Computed values

Compound  Case  Theory  Remark  Result
amorphous InGaZnO4 (cooled at 270 K/ps)  Ga atom (neighbours O at 1.86, 1.92, 1.95, 2.01 and 2.10 Å; nearest metal Ga at 3.01 Å; 4.83 Å from the defect) at an O vacancy holding one H (charge 0; as H on metal; the missing O was bonded to 1 In, 1 Ga and 2 Zn; nearest metals Zn at 1.7 Å, In at 2.1 Å, Ga at 2.3 Å, Zn at 2.4 Å and In at 3.4 Å)  r2SCAN meta-GGA  a learned potential made the glass; it may ionize in a larger cell; this form is never the stable one in HSE06  net s spin on the atom (in its PAW sphere) 0.005 electrons; net p spin on the atom (in its PAW sphere) 0.002 electrons; net d spin on the atom (in its PAW sphere) 0.001 electrons
amorphous oxide of In and Zn in the atomic ratio 1:3  H atom (neighbours Zn at 1.68 Å (which has 3 O), Zn at 1.78 Å (3 O); nearest O at 2.66 and 2.71 Å; H at 1.98 Å) with the most spin in its sphere at an O vacancy holding two H (charge +1; as two H on metals; the missing O was bonded to 1 In and 3 Zn; nearest metals Zn at 1.9 Å, Zn at 2.1 Å, Zn at 2.2 Å, In at 2.4 Å and Zn at 3.0 Å)  r2SCAN meta-GGA  a learned potential made the glass; the structure isn't a minimum in HSE06; this form is never the stable one in HSE06  net s spin on the atom (in its PAW sphere) 0.120 electrons
amorphous Ga-Zn oxide (Ga:Zn = 5:1)  Ga atom (neighbours O at 1.82, 1.83 and 1.89 Å; nearest metal Ga at 2.66 Å; 4.67 Å from the defect) with the most spin in its sphere at an O vacancy holding one H (charge 0; as H on metal; the missing O was bonded to 2 Ga and 2 Zn; nearest metals Zn at 1.8 Å, Ga at 1.9 Å, Zn at 2.2 Å, Ga at 2.3 Å and Ga at 3.2 Å)  LAK on r2SCAN geometries  a learned potential made the glass; this form is never the stable one in HSE06  net s spin on the atom (in its PAW sphere) 0.085 electrons; net p spin on the atom (in its PAW sphere) 0.105 electrons; net d spin on the atom (in its PAW sphere) 0.016 electrons
amorphous 1:3:6 indium-gallium-zinc oxide  Zn atom (neighbours O at 1.94, 1.95, 1.98 and 2.18 Å; nearest metal Ga at 2.78 Å; 2.96 Å from the defect) at interstitial H (charge 0; as H on metal; nearest metals Zn at 1.8 Å, Ga at 2.8 Å, Zn at 2.9 Å, Zn at 3.0 Å and Zn at 3.2 Å)  r2SCAN meta-GGA  a learned potential made the glass; the structure isn't a minimum in HSE06; this form is never the stable one in HSE06  net s spin on the atom (in its PAW sphere) -0.001 electrons; net p spin on the atom (in its PAW sphere) -0.001 electrons; net d spin on the atom (in its PAW sphere) 0.000 electrons
amorphous In-Ga oxide (In:Ga = 2:1)  In atom (neighbours O at 2.12, 2.18, 2.23, 2.24 and 2.32 Å; nearest metal Ga at 3.39 Å; 2.28 Å from the defect) at an O vacancy (charge +1; the missing O was bonded to 1 In and 2 Ga; nearest metals Ga at 1.8 Å, Ga at 2.1 Å, In at 2.3 Å, In at 3.1 Å and In at 3.5 Å)  LAK on r2SCAN geometries  a learned potential made the glass; it may ionize in a larger cell; this form is never the stable one in HSE06  net s spin on the atom (in its PAW sphere) 0.027 electrons; net p spin on the atom (in its PAW sphere) 0.013 electrons; net d spin on the atom (in its PAW sphere) 0.005 electrons
Ga₂O₃ in the amorphous phase  Ga atom (neighbours O at 1.84, 1.87, 1.90, 2.00 and 2.10 Å; nearest metal Ga at 2.91 Å; 1.99 Å from the defect) at an O vacancy (charge +1; the missing O was bonded to 3 Ga; nearest metals Ga at 1.7 Å, Ga at 2.0 Å, Ga at 2.3 Å, Ga at 3.1 Å and Ga at 3.2 Å)  r2SCAN meta-GGA  a learned potential made the glass; this form is never the stable one in HSE06  net s spin on the atom (in its PAW sphere) 0.004 electrons; net p spin on the atom (in its PAW sphere) 0.009 electrons; net d spin on the atom (in its PAW sphere) 0.007 electrons
amorphous 5:1:6 indium-gallium-zinc oxide  O atom (neighbours Zn at 1.90 Å (which has 3 O), In at 2.18 Å (5 O), In at 2.20 Å (5 O), In at 2.39 Å (6 O); 2.73 Å from the defect) at interstitial H (charge 0; as H on metal; nearest metals Zn at 1.7 Å, Zn at 1.8 Å, Ga at 2.9 Å, In at 3.0 Å and Zn at 3.1 Å)  HSE06 on r2SCAN geometries  a learned potential made the glass; the structure isn't a minimum in HSE06; this form is never the stable one in HSE06  net s spin on the atom (in its PAW sphere) 0.002 electrons; net p spin on the atom (in its PAW sphere) 0.100 electrons
amorphous 1:2:1 indium-gallium-zinc oxide  Zn atom (neighbours O at 1.88, 1.92 and 2.00 Å; nearest metal Ga at 3.10 Å; 2.35 Å from the defect) at an O vacancy (charge +1; the missing O was bonded to 1 In, 1 Ga and 1 Zn; nearest metals Ga at 1.9 Å, Zn at 2.3 Å, In at 2.5 Å, Ga at 3.2 Å and Zn at 3.2 Å)  r2SCAN meta-GGA  a learned potential made the glass; this form is never the stable one in HSE06  net s spin on the atom (in its PAW sphere) 0.003 electrons; net p spin on the atom (in its PAW sphere) 0.003 electrons; net d spin on the atom (in its PAW sphere) 0.005 electrons
amorphous Ga-Zn oxide (Ga:Zn = 1:2)  O atom (neighbours Ga at 1.86 Å (which has 5 O), Zn at 1.91 Å (4 O), Zn at 1.94 Å (4 O); 2.46 Å from the defect) at interstitial H (charge 0; as H on metal; nearest metals Zn at 1.8 Å, Zn at 1.8 Å, Zn at 2.0 Å, Zn at 2.6 Å and Ga at 2.8 Å)  r2SCAN meta-GGA  a learned potential made the glass; the structure isn't a minimum in HSE06; this form is never the stable one in HSE06  net s spin on the atom (in its PAW sphere) 0.001 electrons; net p spin on the atom (in its PAW sphere) 0.068 electrons
amorphous In-Ga-Zn oxide (In:Ga:Zn = 2:1:3)  In atom (neighbours O at 2.15, 2.17, 2.20 and 2.23 Å; nearest metal Zn at 3.13 Å; 2.0 Å from the defect) with the most spin in its sphere at an O vacancy holding one H (charge 0; as H on metal; the missing O was bonded to 2 In and 2 Zn; nearest metals Zn at 1.9 Å, In at 2.0 Å, Zn at 2.0 Å, In at 2.5 Å and In at 3.5 Å)  r2SCAN meta-GGA  a learned potential made the glass; it may ionize in a larger cell; this form is never the stable one in HSE06  net s spin on the atom (in its PAW sphere) 0.158 electrons; net p spin on the atom (in its PAW sphere) 0.063 electrons; net d spin on the atom (in its PAW sphere) 0.003 electrons
amorphous oxide of In and Ga in the atomic ratio 1:1  Ga atom (neighbours O at 1.83, 1.84 and 1.86 Å; nearest metal Ga at 3.09 Å; 1.74 Å from the defect) at an O vacancy (charge +1; the missing O was bonded to 1 In and 2 Ga; nearest metals Ga at 1.7 Å, In at 1.9 Å, Ga at 2.5 Å, Ga at 3.3 Å and In at 3.4 Å)  r2SCAN meta-GGA  a learned potential made the glass; this form is never the stable one in HSE06  net s spin on the atom (in its PAW sphere) 0.043 electrons; net p spin on the atom (in its PAW sphere) 0.075 electrons; net d spin on the atom (in its PAW sphere) 0.012 electrons
amorphous Ga-Zn oxide (Ga:Zn = 1:1)  Zn atom (neighbours O at 1.98, 2.00, 2.05 and 2.16 Å; H at 1.76 Å; nearest metal Ga at 3.05 Å; 1.76 Å from the defect) at interstitial H (charge 0; as H on metal; nearest metals Zn at 1.8 Å, Ga at 2.6 Å, Ga at 2.7 Å, Ga at 2.8 Å and Ga at 2.9 Å)  r2SCAN meta-GGA  a learned potential made the glass; this form is never the stable one in HSE06  net s spin on the atom (in its PAW sphere) -0.001 electrons; net p spin on the atom (in its PAW sphere) 0.014 electrons; net d spin on the atom (in its PAW sphere) 0.067 electrons
amorphous In-Ga-Zn oxide (In:Ga:Zn = 1:1:4)  Ga atom (neighbours O at 1.81, 1.82, 1.84 and 1.89 Å; nearest metal Zn at 2.79 Å; 4.6 Å from the defect) at an O vacancy (charge +1; the missing O was bonded to 1 In, 1 Ga and 1 Zn; nearest metals Ga at 1.7 Å, In at 2.1 Å, Zn at 2.4 Å, In at 3.5 Å and In at 3.5 Å)  r2SCAN meta-GGA  a learned potential made the glass; it may ionize in a larger cell; this form is never the stable one in HSE06  net s spin on the atom (in its PAW sphere) 0.005 electrons; net p spin on the atom (in its PAW sphere) 0.006 electrons; net d spin on the atom (in its PAW sphere) 0.002 electrons
amorphous oxide of In and Zn in the atomic ratio 2:1  In atom (neighbours O at 2.07, 2.09, 2.18 and 2.26 Å; H at 2.33 Å; nearest metal Zn at 2.84 Å; 1.97 Å from the defect) at an O vacancy holding one H (charge 0; as H on metal; the missing O was bonded to 2 In and 1 Zn; nearest metals In at 2.0 Å, In at 2.0 Å, Zn at 3.0 Å, Zn at 3.3 Å and In at 3.7 Å)  r2SCAN meta-GGA  a learned potential made the glass; it may ionize in a larger cell; this form is never the stable one in HSE06  net s spin on the atom (in its PAW sphere) 0.012 electrons; net p spin on the atom (in its PAW sphere) 0.011 electrons; net d spin on the atom (in its PAW sphere) 0.004 electrons
amorphous In-Zn oxide (In:Zn = 1:5)  In atom (neighbours O at 2.08, 2.09, 2.09 and 2.11 Å; nearest metal Zn at 2.99 Å; 2.49 Å from the defect) at an O vacancy (charge +1; the missing O was bonded to 1 In and 4 Zn; nearest metals Zn at 2.0 Å, Zn at 2.0 Å, Zn at 2.0 Å, In at 2.5 Å and Zn at 2.7 Å)  LAK on r2SCAN geometries  a learned potential made the glass; it may ionize in a larger cell; this form is never the stable one in HSE06  net s spin on the atom (in its PAW sphere) 0.002 electrons; net p spin on the atom (in its PAW sphere) 0.001 electrons; net d spin on the atom (in its PAW sphere) 0.003 electrons
amorphous oxide of In and Zn in the atomic ratio 1:1  H atom (neighbours Zn at 1.71 Å (which has 3 O), Zn at 1.77 Å (4 O); nearest O at 2.44 and 2.63 Å) with the most spin in its sphere at an O vacancy holding two H (charge +1; as two H on metals; the missing O was bonded to 2 In and 1 Zn; nearest metals Zn at 1.8 Å, In at 2.1 Å, In at 2.2 Å, In at 3.2 Å and In at 3.4 Å)  LAK on r2SCAN geometries  a learned potential made the glass; the structure isn't a minimum in HSE06; this form is never the stable one in HSE06  net s spin on the atom (in its PAW sphere) 0.132 electrons